DFT results

r²SCAN+rVV10 run on Sr3Ti2O6 [I4/mmm] finished: elongation of the Wulff shape = 1, degree of flatness of the equilibrium particle shape = 1.24, surface area fraction of the dominant form on the equilibrium crystal shape = 36 %, surface energy weighted by Wulff facet area fractions = 1.108 J m-2, formation energy of a 5 nm nanoparticle = -3.093 eV per atom, equilibrium morphology sphericity = 0.92
DFT-r2SCAN run on monoclinic GePd₆Sr₂ [C2/m], Fᵢ center finished: binding energy Eb of one inserted F atom = 2.95 eV, relaxation volume Ω_rel of an interstitial fluorine atom = 8.0 Å³, change in total magnetic moment of the cell on adding one F atom = 0.00 Bohr magnetons
DFT-HSE06 run on rhombohedral CaSe₂Sn [R-3m] finished: theoretical smallest direct gap = 1.44 eV, theoretical electronic band gap Eg with SOC included = 1.38 eV
DFT-r2SCAN run on triclinic Bi₈In₄Nb₃O₂₈Re [P1], (010)-oriented surface finished: surface energy per unit area = 0.79 J m-2